Computed values

- Cs₃TlSiTe₄(211) surface (P4̄3n, no. 218): r2SCAN+rVV10 surface energy per unit area 0.25 J m⁻²